Simulation summary

Formula  Space group  System  Method  Remark  Result
Al on W's site in a stack of monoclinic HfO2(010) between W(110) electrodes  -  interface 1, first electrode layer from the oxide, 2 oxygen and 8 tungsten neighbours, N = 9.4×10¹³ cm⁻²  GGA-PBEsol  one site in one model; includes another atom's leaving its site; another form of the defect shifts it differently; includes a wider rearrangement of the stack; only its sign was checked against measurements  shift of the electron barrier (positive if the effective work function rises) 0.09 eV
Hf1 O2  P21/c, No. 14  baddeleyite lattice, a < b < c, β = 100°, stretched along [010], other σ_ij = 0  HSE06 on r2SCAN geometries  on a coarse k-mesh that may miss the band edges  band gap (at r2SCAN's highest stress) 5.16 eV
Cu(111)/double-layer graphene coincidence interface containing Sn  -  0.66 nm² per solute atom, 12:13 coincidence of surface unit cells, 16.1° in-plane rotation, strain in graphene of -1.5% and -1.5%  rev-vdW-DF2  not checked against measurements; an idealized interface, with no sites tried inside the graphene  segregation energy from a substitutional site in bulk Cu (negative if bound) (most stable site) -1.08 eV
gas-phase reaction WO2(NMe2)2 → WO2(NMe2) + NMe2  -  -  ωB97M-V//PBE0-D3(BJ)  not checked against measurements  bond dissociation enthalpy at 298 K 361.4 kJ/mol; Gibbs energy of reaction at 298 K and 1 bar 302 kJ/mol; Gibbs energy of reaction at 500 K and 1 bar 260 kJ/mol; Gibbs energy of reaction at 700 K and 1 bar 220 kJ/mol
P42/nmc-phase ZrO2 whose cation sites are 6.25% Ca and whose O sites are 3.12% vacant, the vacancies compensating the dopant  -  coherent with the (111) plane of the polar phase at -2% biaxial strain, in its own most stable orientation, one SQS supercell (Zr30Ca2O62)  GGA-PBEsol  not checked against measurements; the tetragonal cell is distorted, and is tetragonal only on average  mean optical permittivity 5.41
strontium-doped HfO2 in the polar Pca2_1 phase, Sr on 3.12% of cation sites with compensating V_O on 1.56% of O sites  -  (001)-oriented film at +1% biaxial strain, single Hf31SrO63 special quasirandom structure  r2SCAN+rVV10  -  mean Born effective charge of Sr 2.64 e; mean Born effective charge of Hf 5.17 e; mean Born effective charge of O -2.59 e
a-C:H with a hydrogen content of 36 at.% (simulation cell C96H54)  -  one triplet O2 molecule, one simulation cell's bottleneck, ring of 17 C atoms, centered 1.63 Å from the closest atom of the pristine glass, closest contact O···H = 1.96 Å  rev-vdW-DF2 on r2SCAN+rVV10 geometries  not checked against measurements; the glass is a bond-switching model; the search can miss sites where the gas takes an electron or reacts; a lower path may be missing  barrier to permeation (highest point of the easiest path through the glass, relative to the free gas) 1.33 eV; barrier to diffusion (highest point of the easiest path through the glass, relative to the lowest site) 1.56 eV
fragmentation of adsorbed SiCl2CH3 into CH3 and SiCl2 adspecies on Si-terminated NiSi2(111)  -  -  optB88-vdW//rev-vdW-DF2  the same calculation in rev-vdW-DF2 missed its lab check  activation barrier from the adsorbed reactant 1.81 eV
amorphous In-Ga-Zn oxide (In:Ga:Zn = 2:1:2)  -  metal with a share of the trapped electrons at an O vacancy holding one H (charge -1; with two electrons trapped on metals)  HSE06 on r2SCAN geometries  such values missed their lab check, which had only other elements; a learned potential made the glass; some sites may ionize in a larger cell; some sites aren't minima in HSE06; some sites include a lasting rearrangement of the glass; most sites are probably less stable than at charge +1  size of the quadrupole coupling C_Q of ¹¹⁵In (mean over 10 sites where that is In) 267 MHz; size of the quadrupole coupling C_Q of ¹¹⁵In (lowest of 10 sites where that is In) 173 MHz; size of the quadrupole coupling C_Q of ¹¹⁵In (highest of 10 sites where that is In) 416 MHz; scatter (1σ) of the size of the quadrupole coupling C_Q of ¹¹⁵In (over 10 sites where that is In) 79 MHz
a-Si3N4 slab terminated by NH2 (4.3 nm⁻²) and NH (4.3 nm⁻²)  -  reaction N-H* + WCl5 → N-WCl4* + HCl, 1.16 nm² supercell  rev-vdW-DF2//r2SCAN+rVV10  not checked against measurements; its edge-sharing tetrahedra may be unusually reactive; one patch of a glass that a learned potential made; other bonds change too; the slab has a lower form  reaction energy (from the separated reactants to the adsorbed products) -1.87 eV; reaction energy (from the separated reactants to the separated products) -1.80 eV; desorption energy of the gaseous product 0.07 eV
an isolated pair of neutral Rb and Te atoms  -  lowest electronic state found, relative to the separate atoms  scalar-relativistic ωB97M-V  not checked against measurements  interaction energy (1.3 Å apart) 80.44 eV; interaction energy (1.4 Å apart) 55.94 eV; interaction energy (1.5 Å apart) 38.96 eV; interaction energy (1.6 Å apart) 27.23 eV; interaction energy (1.8 Å apart) 13.44 eV; interaction energy (2 Å apart) 6.177 eV
Al adatom on Ru(0001)  -  non-reacted adsorption configuration  RPBE  the same calculation in r2SCAN+rVV10 missed its lab check  binding energy against the free atom (positive if bound) 3.74 eV
clean Cu2O(111)  -  ordered monolayer of the thiol C11H25NS (R-SH → RS* + H*, R = 11-aminoundecyl, H* on a surface anion), 4.84 molecules per square nanometre, with 3 in the computational cell  rev-vdW-DF2  this kind of calculation missed its lab check; such changes were mostly too negative; a non-stoichiometric surface may be more stable; the molecules pull a cation off the surface, and may etch it  change in work function on coating (the step in the vacuum level, with no band bending) -1.59 eV
gas-phase GeH2F fragmenting into GeHF and atomic hydrogen  -  -  ωB97M-V//ωB97X-D3(BJ)  not checked against measurements  bond dissociation energy at 0 K 1.77 eV
H adatom on the Ir(111) surface with an initial Si areal density of 16.5 nm⁻²  -  surface cell area 1.03 nm²  rev-vdW-DF2  the layer has a lower arrangement that the search missed; the layer is metastable  net Bader charge on the adsorbate -0.61 e; work function change on adsorption -0.09 eV; highest harmonic wavenumber of the adsorbate 2054 cm-1
clean (100) surface of silicon with p(2×2) ordering of buckled dimers  -  Ge atom (in Cl2Ge; bonded to 2 Cl, and to Si of the surface) of reacted GeCl4 (split into Cl2Ge (on Si) and 2 × Cl (on Si)), θ = 0.85 nm⁻²  r2SCAN ΔSCF on r2SCAN+rVV10 geometries  not checked against measurements; a 3p hole stands in for the 3d one; other products may be lower  initial-state part of the Ge 3d5/2 shift (relative to Ge bonded to 4 Cl in gaseous GeCl4) -1.33 eV